OH-terminated a-InGaZnO4, reconstructed, with 6.9 F/nm² substituted for OH, recoil ejection of GaF from the surface, kick along the outward normal to the group GaF as a whole with ligands that it shared with its neighbours, which has 3 Ga-O, 1 Ga-F and 1 F-In bonds to the surface and whose Ga lies 1.70 Å below the highest atom, 1.16 nm² cell at 0 K by r2SCAN (remark: a learned potential made the glass) → mean Bader charge of the F bonded to it (before the kick) -0.76 e, mean Bader charge of the In bonded to it (before the kick) 2.05 e, mean Bader charge of the O bonded to it (before the kick) -1.27 e